Simulation summary

Calculations on Ti<sub>3</sub>Se (space group Cmcm) with DFT-PBEsol yield a mean atomic volume of 15.8 Å^3/atom.
Calculations on YPd (space group Pnma) with BEEF-vdW yield a mean atomic volume of 22.8 Å^3/atom.